CsNaBiS2 (Pc) by r²SCAN+rVV10 → shear modulus G 8 GPa, elastic modulus 20 GPa